When KHCl2 [R-3m] is calculated with BEEF-vdW, the c11 is 13.10 GPa, the c12 is 8.88 GPa, the c13 is 11.31 GPa, the c33 is 27.38 GPa and the c44 is -0.14 GPa.

We ran PET-OMat-S (machine-learned potential) on CuIrAg4 [I422] and found that its c11 is 110.6 GPa, its c12 is 121.1 GPa, its c13 is 82.98 GPa, its c33 is 165.1 GPa and its c44 is 8.83 GPa.

We ran PET-OMat-S (machine-learned potential) on In3Pd2Mg [P6/mmm] and found that its c11 is 62.30 GPa, its c12 is 74.18 GPa, its c13 is 61.88 GPa, its c33 is 155.7 GPa and its c44 is 29.57 GPa.